Calculated properties

According to HSE06 on r²SCAN geometries, a Zn atom (bonded to 3 O; to 4 O without the defect; 2.47 Å from the defect) at an O vacancy (charge 0; the missing O was bonded to 1 Ga and 3 Zn; nearest metals Zn at 1.6 Å, Ga at 1.7 Å, Zn at 2.3 Å, Zn at 2.5 Å and In at 3.2 Å) in amorphous In-Ga-Zn oxide (In:Ga:Zn = 3:2:1) (remark: such values missed their lab check; a learned potential made the glass) has a QCC C_Q for Zn-67 of 56.0 MHz.
At the ωB97M-V/SMD//B3LYP-D4 with no outer waters level, the aqueous conversion of [Hf(C6H5O7)(H2O)5]⁺ (square antiprismatic, singlet, ligand bound by 1 alcohol O and 2 carboxyl O, protonated at carboxyl O) to [Hf(C6H5O7)(H2O)4]⁺ (capped trigonal prismatic, singlet, ligand bound by 1 alcohol O and 2 carboxyl O, protonated at carboxyl O) (balanced by liquid water; ligand, in any protonation state: citrate) (remark: not checked against measurements) shows a standard Gibbs free energy change at 25 °C of 4.9 kJ/mol.
According to r²SCAN ΔSCF on HSE06 geometries, an O atom (bonded to 2 Si at 1.60 to 1.64 Å with an angle of 133°; 5.9 Å from the defect's centre; 2.5 Å into the amorphous SiO2 from the interface) at an O vacancy (charge 0; 3.4 Å into the amorphous SiO2 from the interface) in a stack of m-HfO2(001)/a-SiO2 heterostructure (remark: atoms' shifts narrowly missed their lab check; one small model of the interface) has a defect-induced shift in the O 1s binding energy of the same atom of 0.00 eV.
According to optB86b-vdW on r²SCAN geometries, a Be(Ti) center in TiC [Fm-3m] (rich limits from the elemental reference phases or the onset of spontaneous vacancy formation, neglecting secondary compound phases) (remark: not checked against measurements) has a solution energy of Be under Ti-rich conditions, relative to bulk Be of 4.14 eV and a solution energy of Be under C-rich conditions, relative to bulk Be of 3.27 eV.
According to GGA-PBEsol, 6-atom Pt cluster on the Rh(111) surface (energetically preferred 3D or upright adsorption geometry) has a shortest Pt-Pt distance in the cluster of 2.55 angstrom, a d_min to surface Rh of 2.51 angstrom, a Bader net charge on the supported cluster (positive = electron-deficient) of -0.69 e, a net spin magnetization of the cluster by Hirshfeld partitioning of 0.0 μB and a cluster–support adhesion energy, E_adh (gas-phase cluster fixed in the adsorbed geometry as reference, positive for binding) of 14.22 eV.
According to r²SCAN+rVV10, the etch step *OH + *OH → *O + H2O(g) (H2O forming from OH and a neighbouring OH; once the site has reacted with 2 HBr) on clean (001) facet of m-WO3 (1.08 nm² surface cell) (remark: not checked against measurements) has an energy to desorb the gaseous product of 0.85 eV.
At the ωB97M-V/SMD//B3LYP-D4 level, the H3O⁺-assisted cleavage of the Si-Si bond in the silicon model cluster SiH2F-SiH3 by HF in water (associative route in 1 M pre-associated etchant with 3 extra explicit solvent waters) (remark: this method missed its lab check) shows a Δ‡G at 25 °C (greatest increase from the reactants or any preceding local minimum) of 115.5 kJ/mol and a per-bond log10 TST rate (rate in s⁻¹) for 1 M preassociated etchant at T = 25 °C of -7.4.
According to r²SCAN+rVV10, a surface O atom (bonded to H and 2 Hf, and to W of the adsorbate; donating an H bond to O; 0.5 Å below the adsorbate-free surface's top heavy atom) beside the adsorbed product of the step W(CO)6 → W(CO)5* + CO on hydroxylated monoclinic HfO2(-111), with 2.3 terminal OH and 2.3 bridging OH per nm² (coverage 0.76 per nm²) (remark: the product may have lower forms) has an oxygen–hydrogen bond length of 1.02 angstrom, an O-Hf bond length (min) of 2.25 angstrom, a maximum O–Hf bond length of 2.27 angstrom, an interatomic distance of the O-W bond (substrate to adsorbate) of 2.32 angstrom and a H···O distance of the donated hydrogen bond of 1.58 angstrom.
According to transition-state theory on RPBE with PBEsol's prefactor, an isolated Ir adatom on Zr(0001) (remark: the same calculation in r2SCAN+rVV10 missed its lab check on barriers; the adatom is metastable, as it's lower once it enters or rearranges the surface; the program warned about an electronic state; the slab's magnetism may be an artefact) has an adatom hop rate per path along the easy diffusion direction at 25 °C of 900000 s⁻¹, an adatom hop rate per path along the easy diffusion direction at 100 °C of 1.8e+07 s⁻¹, an adatom hop rate per path along the easy diffusion direction at 250 °C of 5.4e+08 s⁻¹ and an adatom hop rate per path along the easy diffusion direction at 400 °C of 3.5e+09 s⁻¹.
According to RPBE ΔSCF on r²SCAN+rVV10 geometries, a surface Pd atom (bonded to 9 Pd, and to O of the adsorbate; 0.1 Å above the adsorbate-free surface's top heavy atom) beside intact adsorbed EtOH on pristine palladium (111) substrate (adsorbed at an areal density of 0.95/nm²) has a Pd 3d5/2 BE (vs. EF, one-point calibration to experiment) of 334.92 eV and a palladium 3d5/2 core-electron binding energy shift (ΔCEBE) from the same level in the substrate of -0.16 eV.
At the PBEsol on r²SCAN geometries level, In migration by the vacancy mechanism in NiSi2 [Fm-3m] (on Si's site, paired with a vacancy of Si, rich limits set by the pure elements or spontaneous vacancies, ignoring other compounds) (remark: the same calculation in r2SCAN missed its lab check; an upper bound; diffusion in real samples may be far faster) shows an activation energy for diffusion including vacancy formation in the nickel-rich limit of 1.11 eV and an activation energy for diffusion including vacancy formation in the silicon-rich limit of 1.79 eV.
According to HSE, the Ge(Ga)–Mn(Ga) complex in GaN (total spin moment of 4 μB in the +1 charge state and 5 μB in the 0 charge state) (remark: such values missed their lab check) has a relaxation energy in charge state +1, from the equilibrium geometry of charge state 0 of 0.65 eV, an electron–phonon coupling strength (Huang–Rhys factor) in charge state +1, from the geometry of charge state 0 of 11, an energy of the effective phonon mode at charge +1, 1D configuration coordinate for the +1/0 transition of 53 meV, a relaxation energy in charge state 0, from the equilibrium geometry of charge state +1 of 0.73 eV, an electron–phonon coupling strength (Huang–Rhys factor) in charge state 0, from the geometry of charge state +1 of 13 and an energy of the effective phonon mode at charge 0, 1D configuration coordinate for the +1/0 transition of 52 meV.
According to r²SCAN+rVV10, cation-codoped polar orthorhombic ZrO2 containing La (6.25% of cation sites) and Nb (6.25% of cation sites) ((001) film under 0% biaxial strain, one quasirandom Zr28La2Nb2O64 supercell, lowest of the unconstrained polarization-reversal paths found, 32 f.u. reversed) has a V/N_cation at the transition state of 34.63 Å^3 and a calculated band gap (at the transition state) of 3.66 eV.
According to HSE, interstitial O near the interface of amorphous Al2O3 on amorphous SiO2 (0.5 Å into the amorphous Al2O3 from interface 2, bonded to 1 O + 1 Si at charge +1, bonded to 1 Al + 1 Si at charge -2, Fermi level at the VBM of amorphous Al2O3, against O2 molecules) (remark: one site in one model; the defect moves or rebonds away from this site; not checked against measurements) has a formation energy of the defect with charge q = -1 of 3.08 eV and a formation energy of the defect with charge q = -2 of 5.20 eV.
At the rev-vdW-DF2//r²SCAN+rVV10 level, a neutral C atom on As's site in clean GaAs(110) surface under −3.0% in-plane strain (1.27 nm² surface cell) (remark: r2SCAN+rVV10 missed its lab check) shows a surface segregation energy from the 6th atomic layer, negative if favorable of 0.87 eV, an E(layer 2) − E(layer 6) of -0.02 eV, a segregation energy from the sixth atomic layer to the third atomic layer, negative if favourable of 0.18 eV and a segregation energy from the sixth to the fourth atomic layer, negative if favourable of -0.03 eV.
According to HSE, the C(O)–Li(i) complex in α-quartz SiO2 (charge 0, spin 1/2, about C1 symmetry, nucleus: C with 3 Si at 1.83 to 1.86 Å, part of the defect and with the most spin) has a ¹³C Fermi contact term a of 62.9 MHz, a ¹³C anisotropic hyperfine parameter b (A∥ = a + 2b) of 69.2 MHz, an atomic spin population (Voronoi partitioning) of 0.822 electrons, a PAW-sphere s spin population of the atom of 0.023 electrons and a p contribution to the site's PAW-sphere spin magnetisation of 0.383 electrons.
At the r²SCAN level, interstitial H next to interstitial H in zinc-blende ZnS [F-43m] (charge 0, atom: Zn with 4 S at 2.32 to 2.34 Å, 4.4 Å from the defect) shows a ground-state Bader charge of Zn of 0.94 e and a Zn Bader charge variation ΔQ with respect to the perfect lattice of 0.00 e.
At the r²SCAN-D4/SMD//B3LYP-D4 with no outer waters level, the aqueous conversion of [Co(C2H5O7P2)(H2O)3] (octahedral, quintet, ligand bound by 1 alcohol O and 2 phosphoryl O, protonated at phosphoryl O ×2) to [Co(C2H5O7P2)(H2O)4] (octahedral, quintet, ligand bound by 2 phosphoryl O, protonated at phosphoryl O ×2) (balanced by liquid water; ligand, in any protonation state: 1-hydroxyethane-1,1-diphosphonate) (remark: not checked against measurements; a ligand is largely a radical, so the oxidation state is only formal) shows a standard Gibbs free energy change at 25 °C of 28.1 kJ/mol.
At the r²SCAN+rVV10//rev-vdW-DF2 level, the Cp-covered Ni2Al3(10-11) surface terminated by Al (surface cell area 1.93 nm²) (remark: not checked against measurements) shows a mean energy of formation per adsorbate from CH4(g) and H2(g) at 0.5 per nm² of 5.03 eV, a mean energy of formation per adsorbate from CH4(g) and H2(g) at 1.0 per nm² of 5.12 eV, a mean energy of formation per adsorbate from CH4(g) and H2(g) at 1.6 per nm² of 5.21 eV, a mean energy of formation per adsorbate from CH4(g) and H2(g) at 2.1 per nm² of 5.24 eV, a mean energy of formation per adsorbate from CH4(g) and H2(g) at 2.6 per nm² of 5.36 eV and a mean energy of formation per adsorbate from CH4(g) and H2(g) at 3.1 per nm² of 5.46 eV.
At the r²SCAN molecular dynamics level, one impact of a neutral 25 eV Kr atom on initially clean buckled-dimer Si(100)-p(2×2) with 10.2 Cl atoms added per nm² (θ = 0°, impact point 0.1 Å from the uppermost Si atom, impact parameter 1.85 Å to an Cl at +1.0 Å and 0.10 Å to an Si at 0 Å relative to the top, Ts = 0 K, depth positive below the highest host atom, negative above) (remark: one trajectory, not a mean) shows a kinetic energy of the substrate at t = 1.3 fs of 0.00 eV, a kinetic energy of the substrate at t = 9.8 fs of 0.00 eV, a kinetic energy of the substrate at t = 18.5 fs of 0.02 eV, a kinetic energy of the substrate at t = 27.4 fs of 0.33 eV, a kinetic energy of the substrate at t = 37.8 fs of 3.38 eV and a kinetic energy of the substrate at t = 43.2 fs of 7.42 eV.
According to r²SCAN with semicore states, an In atom (bonded to 5 O at 2.06 to 2.37 Å) in a-In-Zn-O (cation ratio In:Zn = 1:5) (defect-free, melt-quenched sample 4) (remark: such values missed their lab check, which had only other elements; a learned potential made the glass) has a C_Q(¹¹⁵In) of -275 MHz.
At the r²SCAN + transition-state theory level, vacant O site in amorphous In–Ga–Zn oxide (In:Ga:Zn = 1:3:2) (structure 1, 168 atoms per cell) (remark: a learned potential made the glass; not checked against measurements; corrected for the glass's own relaxation) shows a log10 of the frequency factor D0 for diffusion in cm²/s, charge +2, 100–400 °C of -1.9.
At the r²SCAN ΔSCF on r²SCAN+rVV10 geometries level, a surface Pt atom (bonded to 9 Pt, and to N and 3 Si of the adsorbate; 0.1 Å below the adsorbate-free surface's top heavy atom) beside reacted trisilylamine (split into H3NSi3 (on Pt) and 6 × H (on Pt)) on pristine platinum (111) substrate (adsorbed at an areal density of 0.94/nm²) (remark: its lab check passed, but had no case like this; other products may be lower) shows a Pt 4f7/2 BE (vs. EF, one-point calibration to experiment) of 71.35 eV, a platinum 4f7/2 core-electron binding energy shift (ΔCEBE) from the same level in the substrate of 0.29 eV, an initial-state term of ΔEB(Pt 4f7/2) relative to the substrate line of 0.15 eV and a core-hole screening contribution to the Pt 4f7/2 BE shift relative to the substrate signal of 0.14 eV.
According to r²SCAN ΔSCF on r²SCAN+rVV10 geometries, a surface Y atom (bonded to 6 O, and to O of the adsorbate; 1.2 Å below the adsorbate-free surface's top heavy atom) beside reacted MoO2Cl2 (split into ClMoO2 (on O and Y) and Cl (on Y)) on hydroxylated bixbyite Y2O3(111), with 3.1 bridging OH per nm² (coverage 0.52 per nm²) (remark: its lab check passed, but had no case like this; other products may be lower; less sure for a transition metal in a compound) has an yttrium 3d5/2 core-electron binding energy shift (ΔCEBE) from the same level in the substrate of 0.41 eV, an initial-state term of ΔEB(Y 3d5/2) relative to the substrate line of 0.39 eV and a core-hole screening contribution to the Y 3d5/2 BE shift relative to the substrate signal of 0.02 eV.
At the rev-vdW-DF2//r²SCAN+rVV10 level, the etch reaction SnF4(s) + 4 CF3COOH(g) → Sn(CF3COO)4(g) + 4 HF(g) of bulk solid SnF4 [I4/mmm] (remark: only r2SCAN+rVV10 has a lab check's verdict) shows an energy of the overall reaction per atom removed of 1.29 eV.
According to HSE06 on r²SCAN+rVV10 geometries, P-3m1 HfS2 doped with 1.7×10^21 cm^-3 Cl on S sites (5.56% substitution) (ordered uncharged dopants in a bulk layered crystal, r2SCAN+rVV10-optimized lattice of the undoped material, spin-orbit effects ignored) (remark: this method missed its lab check) has a calculated carrier-induced bandgap shift at matched electron density (undoped host, uniform neutralising background) of -0.016 eV, an electron optical effective mass (undoped host, same electron concentration, jellium background) of 0.666 m₀ and an unscreened plasma frequency of the undoped host with the same number of electrons in a jellium background of 1.85 eV.
At the r²SCAN with half a core hole level, an O atom (neighbours Zn at 1.95 Å (which has 4 O), Zn at 2.00 Å (4 O), In at 2.10 Å (5 O), Zn at 2.45 Å (3 O); 3.34 Å from the defect) at an O vacancy (charge 0; the missing O was bonded to 1 In and 2 Zn; nearest metals Zn at 1.6 Å, Zn at 1.6 Å, In at 1.9 Å, Zn at 3.3 Å and Zn at 3.4 Å) in a-In-Zn-O (cation ratio In:Zn = 1:2) (1 eV smearing, energy calibration from the experimental ZnO peak position) (remark: not checked against measurements; a learned potential made the glass) shows a X-ray absorption cross section at the single peak of the oxygen K edge of 1.27 Mb.
At the binary-encounter-Bethe (BEB) theory on G0W0 levels//ωB97X-D3(BJ) level, gaseous ZrCl3(OEt) (name: trichloro(ethoxo)zirconium) (remark: not checked against measurements) shows a total electron-impact ionization cross section at the peak of 21.6 Å² and an electron energy at the ionization cross section maximum of 74 eV.
At the RPBE ΔSCF on r²SCAN+rVV10 geometries level, a C atom (bonded to H and 2 C, and to Al of the surface) of intact adsorbed CoCp(CO)2 on pristine aluminum (111) substrate (adsorbed at an areal density of 0.91/nm²) (remark: its lab check passed, but had no case like this; partly dissociated, with a bond stretched by over 18%) shows a C 1s BE (vs. EF, one-point calibration to experiment) of 283.69 eV.
According to RPBE//rev-vdW-DF2, the reaction Ru(C6H6)(chd)* → Ru(C6H6)* + chd* on Ru(10-15) precovered with 5.9 CO per nm² (1.69 nm² cell, chd: 1,3-cyclohexadiene) (remark: the barrier may be too high, as the path starts above the reactants' lowest state; DFT didn't follow the whole path; it binds differently on the clean surface) has a ΔEa,app (covered − clean), with gas-phase reference states of 2.93 eV.
According to r²SCAN+rVV10, the reaction Mg-O + HCl → Mg-Cl + H-O of one molecule with one Mg-O bond in MgSiO3 in non-crystalline form (for cleavage of one typical Mg–O bond of length 2.35 Å, Mg center bound to 6 O, departing O bound to 1 Si and 3 Mg, angles at O of 79°, 113° and 126° to the bond) (remark: a learned potential made the glass; other bonds change too; the molecule splits at another bond first) has a ZPVE contribution to the reaction energy ΔEr (w.r.t. the gas-phase reactant and guest-free glass) of 0.17 eV.
According to ωB97M-V/SMD//B3LYP-D4, the wet chemical oxidation of the Si-Si bond in silicon (cluster model SiH(SiH3)2-SiH3) by aqueous HO2⁻ (with 6 extra water molecules treated explicitly, 1 mol L⁻¹ etchant, oxidation via a multistep mechanism) (remark: this method missed its lab check) has a gas-phase electronic term ΔE‡_gas of the Gibbs energy of activation at 25 °C of -76.5 kJ/mol, an implicit solvation contribution to the free energy barrier at 25 °C of 75.8 kJ/mol, a ΔZPE‡ at 25 °C of 9.4 kJ/mol, a thermal enthalpy contribution to ΔG‡ at 25 °C of 1.5 kJ/mol and a -TΔS term in the Gibbs free energy barrier at 25 °C of 50.6 kJ/mol.